DFT results

With DFT-PBEsol, we obtain for the (10-10) surface plane of rubidium silver fluoride (RbAgF2) (R-3m) (t_film = 5.9 Å) a mean nearest-neighbour distance of 2.251 angstrom, a vertical distance between the film's topmost and bottommost nuclei of 6.325 angstrom and a shortest interatomic contact of 1.976 angstrom. Calculations on the (110) surface of Ag2Cu3Al (P2/m) (9.4 Å film) with DFT-r2SCAN yield an E_surf of 1.2 J/m2. Calculations on a substitutional Ba impurity at the Sr site in strontium palladium silicide (SrPd4Si) (Pmma) (on 1 of 4 sublattice sites) with PBEsol+SOC yield an electronic density of states near the Fermi level (within about 0.4 eV) of 0.341 states/eV per atom. Calculations on a substitutional Ta impurity at the Nb site (4-fold site) in niobium sulfide (Nb3S) (C2) (on 1 of 24 sublattice sites) with DFT-HSE06 yield an electronic density of states near the Fermi level (within about 0.4 eV) of 0.423 states/eV per atom. Calculations on a neutral Te vacancy (site 2 of 2) in Hf5S2Se6Te2 (P3m1) (45-atom cell, from the pure elements) with r²SCAN+D3(BJ) yield a formation energy E_f of 3.0 eV. With TASK, we obtain for intermetallic Sr6Pt2Pd (P-31m) a theoretical VBM–CBM gap of 0.0 eV. With DFT-HSE06, we obtain for the (100) surface plane of cesium rubidium iodide (Cs2RbI3) (Immm) (t_film = 8.0 Å) a mean nearest-neighbour distance of 3.746 angstrom, a vertical distance between the film's topmost and bottommost nuclei of 5.410 angstrom and a shortest interatomic contact of 3.631 angstrom. With DFT-r2SCAN, we obtain for a substitutional Te impurity at the S site (site 7 of 7) in Mg3Pb5S7Se (Cm) (on 1 of 21 sublattice sites) an a-axis lattice constant of 6.981 angstrom, a unit-cell edge length b of 4.031 angstrom, a c-axis lattice parameter of 27.21 angstrom, an average distance from the dopant site to its 6 nearest neighbors of 3.109 angstrom and a change in cell volume per atom of 1.300 %. With PBEsol+D3(BJ), we obtain for the (110) surface plane of ordered HgS0.5Te0.5 (I-42d) (t_film = 8.8 Å) an electron affinity (EA) of 4.4 eV. Calculations on intermetallic MnNi2Zn (Fm-3m) with DFT-PBEsol yield a net magnetic moment μ of 1.1 μB/atom. With DFT-PBEsol, we obtain for intermetallic PtAg4Cu3 (Pmmm) a ΔE_f of 0.1 eV atom⁻¹. With AM05, we obtain for a neutral Ta-on-vanadium antisite defect (5-fold site) in tantalum vanadium germanide (Ta3V7Ge6) (P-62m) (32-atom supercell, referenced to the pure elements) (remark: doubtful: it includes the strain energy of another functional's geometry) a formation energy E_f of -0.2 eV. With r²SCAN+D3(BJ), we obtain for a substitutional As impurity at the Se site in a sheet of GeSSe (dopant: As, 12.5%) (remark: doubtful) a WF of 4.0 eV. Calculations on Ag2In2STe2Se (C2) with TM (remark: doubtful: this method may have relaxed the cell to another structure than the given one) yield an electron effective mass of 0.11 m_e. Calculations on a substitutional Li impurity at the Zn site (site 3 of 6) in Mg2Zn6S5Se3 (P3m1) (on 1 of 18 sublattice sites) with SevenNet-0 (machine-learned potential) yield a substitution energy of -0.4 eV. With HISS, we obtain for the (11-20) surface plane of nickel fluoride (NiF3) (R-3) (t_film = 4.8 Å) an electron affinity (EA) of 8.0 eV.